{"formula": "monoclinic ordered Ba0.2Ca0.8Te", "sg": "C2/m", "xc": "PET-OMAD-S (machine-learned potential)", "volume [Å³/atom]": 33.2}
{"formula": "CrIr3", "sg": "Pm-3m", "case": "Pt substituting for Ir, 1 in 24", "xc": "GGA-PBEsol", "lattice constant a [Å]": 3.780, "mean distance from the doped site to its 12 nearest neighbours [Å]": 2.689, "change in volume per atom [%]": 0.253}
{"formula": "orthorhombic IrLa3O7", "sg": "Cmcm", "xc": "MACE-MPA-0 (machine-learned potential)", "volume [Å³/atom]": 14.7}
{"formula": "tetragonal Pt2HfMgSb2 (1 1 0)", "sg": "I-42d", "case": "4.5 Å thick", "xc": "SCAN+rVV10", "calculated smallest direct gap [eV]": 0.203}